Computed values

We ran transition-state theory on rev-vdW-DF2//r2SCAN+rVV10 on the reaction O-H* + TaCl5 → O-TaCl4* + HCl on amorphous SiO2 with 4.1 OH per nm² (1.45 nm² cell, gas at 10 Pa) (remark: this method missed its lab check on sticking probabilities; a lower path may exist; one patch of a glass that a learned potential made; the saddle may be that of another motion; the slab has a lower form) and found that its Arrhenius activation energy of the reaction from the adsorbed state (250 °C) is 0.67 eV, its log10 of the rate constant of the reaction from the adsorbed state in s⁻¹ (250 °C) is 8.6, its log10 of the reverse rate constant in s⁻¹ (250 °C) is 7.7 and its log10 of the reaction probability per collision (250 °C) is -0.4. When the reaction Mo(CO)6 → Mo(CO)5* + CO at a full inhibitor layer of butylamine (bound by BuNH2 + OH* → C4H10N* + H2O; 3.6 per nm²) on amorphous Al2O3 with 7.2 OH per nm² (1.11 nm² cell, gas at 10 Pa) is calculated with transition-state theory on rev-vdW-DF2//r2SCAN+rVV10 (remark: not checked against measurements; an unconfirmed saddle; one patch of a glass that a learned potential made; the slab has a lower form; with estimated vibrations), the Arrhenius activation energy of the reaction from the adsorbed state (250 °C) is 1.31 eV, the log10 of the rate constant of the reaction from the adsorbed state in s⁻¹ (250 °C) is -1.3, the log10 of the reverse rate constant in s⁻¹ (250 °C) is 11.7 and the log10 of the reaction probability per collision (250 °C) is -15.9. When the reaction acetone → C3H5O* + H* (by C-H scission) on pristine Cu(111) (0.88 nm² cell, gas at 10 Pa) is calculated with transition-state theory on optB88-vdW//r2SCAN+rVV10 (remark: r2SCAN+rVV10 missed its lab check on sticking probabilities), the Arrhenius activation energy of the reaction from the adsorbed state (250 °C) is 0.88 eV, the log10 of the rate constant of the reaction from the adsorbed state in s⁻¹ (250 °C) is 2.9, the log10 of the reverse rate constant in s⁻¹ (250 °C) is 8.1 and the log10 of the reaction probability per collision (250 °C) is -8.9. We ran transition-state theory on HSE06-D3(BJ)//r2SCAN+rVV10 on the reaction Ge2H6 → Ge2H5* + H* (with the H going to the surface's N, opening one of the surface's Si-N bonds) on amorphous Si3N4 with 4.3 NH2 and 4.3 NH per 100 Å² of surface (1.16 nm² cell, gas at 10 Pa) (remark: r2SCAN+rVV10 missed its lab check on sticking probabilities; its edge-sharing tetrahedra may be unusually reactive; one patch of a glass that a learned potential made; the slab has a lower form; with estimated vibrations) and found that its Arrhenius activation energy of the reaction from the adsorbed state (250 °C) is 0.74 eV, its log10 of the rate constant of the reaction from the adsorbed state in s⁻¹ (250 °C) is 5.7, its log10 of the reverse rate constant in s⁻¹ (250 °C) is 9.4 and its log10 of the forward rate per site in s⁻¹, ignoring the reverse reaction (250 °C) is -0.7. When the reaction O-H* + Hf(OtBu)4 → O-Hf(OtBu)3* + tBuOH (Hf(OtBu)4 = tetrakis(tert-butoxo)hafnium) at a full inhibitor layer of aniline (bound by aniline + OH* → C6H6N* + H2O; 4.2 per nm²) on amorphous HfO2 with 6.7 OH/nm² (1.19 nm² cell, gas at 10 Pa) is calculated with transition-state theory on rev-vdW-DF2//r2SCAN+rVV10 (remark: not checked against measurements; a surface atom is drawn up, over an unknown barrier; an unconfirmed saddle; crowded by its periodic images; one patch of a glass that a learned potential made; with estimated vibrations), the Arrhenius activation energy of the reaction from the adsorbed state (250 °C) is 2.35 eV and the log10 of the rate constant of the reaction from the adsorbed state in s⁻¹ (250 °C) is -13.9. When the reaction HfCp(NMe2)3 → C11H22HfN3* + H* (by C-H scission; HfCp(NMe2)3 = (cyclopentadienyl)tris(dimethylamido)hafnium) at a full inhibitor layer of acetic acid (bound by AcOH → C2H3O2* + ½ H2; 7.6 per nm²), less one molecule per cell, on pristine Ru(0001) (1.57 nm² cell, gas at 10 Pa) is calculated with transition-state theory on rev-vdW-DF2//r2SCAN+rVV10 (remark: not checked against measurements; with estimated vibrations), the Arrhenius activation energy of the reaction from the adsorbed state (250 °C) is 1.34 eV, the log10 of the rate constant of the reaction from the adsorbed state in s⁻¹ (250 °C) is -4.6 and the log10 of the reaction probability per collision (250 °C) is -19.6. When the reaction [C6H18NSi2]* + MoO2Cl2 → Cl* + [C6H18NSi2]MoO2Cl* at a full inhibitor layer of hexamethyldisilazane (bound by SiMe3(NHSiMe3) → Si2C6H18N* + ½ H2; 1.7 per nm²) on bare TiN(100) (1.78 nm² cell, gas at 10 Pa) is calculated with transition-state theory on r2SCAN+rVV10 (remark: not checked against measurements; a lower path may exist; from a constrained structure, not a true saddle; its electronic state is in doubt; the top may be a constrained point on the way into the layer; with estimated vibrations), the Arrhenius activation energy of the reaction from the adsorbed state (400 °C) is 3.21 eV, the log10 of the prefactor of the reaction from the adsorbed state in s⁻¹ (400 °C) is 13.6, the log10 of the rate constant of the reaction from the adsorbed state in s⁻¹ (400 °C) is -10.5 and the log10 of the reaction probability per collision (400 °C) is -2.5. When the reaction [C6H6N]* + MoCl5 → Cl* + [C6H6N]MoCl4* at a full inhibitor layer of aniline (bound by aniline + OH* → C6H6N* + H2O; 3.9 per nm²) on amorphous Ta2O5 with 4.7 OH/nm² (1.27 nm² cell, gas at 10 Pa) is calculated with transition-state theory on r2SCAN+rVV10 (remark: not checked against measurements; from a constrained structure, not a true saddle; its electronic state is in doubt; one patch of a glass that a learned potential made; the adsorbed precursor is ionized, so this holds only at about one per cell; the slab has a lower form; the top may be a constrained point on the way into the layer; with estimated vibrations), the Arrhenius activation energy of the reaction from the adsorbed state (400 °C) is 0.69 eV, the log10 of the prefactor of the reaction from the adsorbed state in s⁻¹ (400 °C) is 12.7, the log10 of the rate constant of the reaction from the adsorbed state in s⁻¹ (400 °C) is 7.5 and the log10 of the forward rate per site in s⁻¹, ignoring the reverse reaction (400 °C) is 1.0. When the reaction Mo(PhEt)2 → C16H19Mo* + H* (by C-H scission; Mo(PhEt)2 = bis(ethylbenzene)molybdenum) at a full inhibitor layer of bis(dimethylamino)dimethylsilane (bound by SiMe2(NMe2)2 → SiC6H17N2* + ½ H2; 2.0 per nm²), less one molecule per cell, on pristine Mo(110) (1.54 nm² cell, gas at 10 Pa) is calculated with transition-state theory on r2SCAN+rVV10 (remark: not checked against measurements; a spectator ligand has slipped on or left its metal; with estimated vibrations), the Arrhenius activation energy of the reaction from the adsorbed state (250 °C) is 0.07 eV, the log10 of the prefactor of the reaction from the adsorbed state in s⁻¹ (250 °C) is 13.1, the log10 of the rate constant of the reaction from the adsorbed state in s⁻¹ (250 °C) is 12.4 and the log10 of the reverse rate constant in s⁻¹ (250 °C) is 8.9. When the reaction O-H* + Ru(tmm)(CO)3 → O-Ru(CO)3(tmm·H)* (Ru(tmm)(CO)3 = tricarbonyl(trimethylenemethane)ruthenium) at a full inhibitor layer of trimethoxy(propyl)silane (bound by Si(nPr)(OMe)3 + H* → SiC5H13O2* + CH4O; 2.3 per nm²) on monoclinic ZrO2(-111), hydroxylated (4.5 bridging OH per nm²) (1.33 nm² cell, gas at 10 Pa) is calculated with transition-state theory on r2SCAN+rVV10 (remark: not checked against measurements; from a constrained structure, not a true saddle; with estimated vibrations), the Arrhenius activation energy of the reaction from the adsorbed state (250 °C) is 3.60 eV, the log10 of the prefactor of the reaction from the adsorbed state in s⁻¹ (250 °C) is 13.2, the log10 of the rate constant of the reaction from the adsorbed state in s⁻¹ (250 °C) is -21.4 and the log10 of the reaction probability per collision (250 °C) is -35.1.